{"formula": "Y4Rh2Au intermetallic", "sg": "R-3m", "case": "(10-11) surface, thickness t = 8.2 Å", "xc": "PBEsol", "surface energy per unit area [J m⁻²]": 1.11}